Calculations on NbW₄CrN₆ in P6̄m2, no. 187 (antiferromagnetic order between adjacent (101̄0) planes) with HSE06 yield a cell volume per atom of 10.2 Å³/atom.
Calculations on Mg₄ZnHgAs₄ in P3m1, no. 156 (-1.5% [0001] uniaxial strain) with r2SCAN yield a cell volume per atom of 20.7 Å³/atom.
With PBEsol, we obtain for MgS in P4₂/mnm, no. 136 a formation energy from the elements of -1.39 eV per atom. As measured, MgS (niningerite, Fm-3m) has a formation enthalpy of -348 kJ/mol (298.15 K).
With PBEsol, we obtain for Fe in Fm3̄m, no. 225 (+1.2% shear, axes [001] and [110]) a net spin moment of 0.48 μ_B/atom. Experiment gives unstrained Fe (bcc α) a saturation moment per atom of 2.2 μB.
With r²SCAN+rVV10, we obtain for VNiGa in P6₃/mmc, no. 194 a formation energy from the elements of -0.30 eV per atom.
With evGW0@r²SCAN, we obtain for LiGaCl₄ in I4̄, no. 82 a theoretical min. direct gap of 8.463 eV.
Calculations on FeNi₉Cu₂ in P4/mmm, no. 123 with PBEsol+SOC yield a density of states within about 0.4 eV of the Fermi energy of 1.201 states/eV per atom, a maximum site-projected spin moment of 2.752 μ_B and a maximum magnitude of the site-projected orbital moment of 0.054 μ_B.
Calculations on BeZn3Te4 in I-42m with vdW-DF3-opt1 yield a formation energy from the elements of -0.42 eV per atom.
Calculations on Zr₈Rh₂FeNi in P42₁2, no. 90 (biaxial ε∥ = -1.5%, (001) plane) with r2SCAN yield a cell volume per atom of 18.9 Å³/atom.
Calculations on ScAgGe2 in P4/nmm with PBEsol yield an elastic tensor component C33 of 145.1 GPa, an elastic tensor component C44 of 52.35 GPa, a Poisson's ratio from the Hill-averaged bulk and shear moduli of 0.280, an aggregate compressional wave velocity VP of 4.780 km/s, a speed of sound (shear waves, polycrystal) of 2.644 km/s and a θD from the mean sound velocity of 337.4 K.
With r²SCAN+D3(BJ), we obtain for Bi₂SbAsS₆Se₂ in P1, no. 1 (remark: doubtful: it includes the strain energy of another functional's geometry) a formation energy from the elements of -0.18 eV per atom.
Calculations on Pb2Si5C in P3m1 (on the lattice of Sn2Si5C) with HSE06 yield a density of states within about 0.2 eV of the Fermi energy of 0.193 states/eV per atom.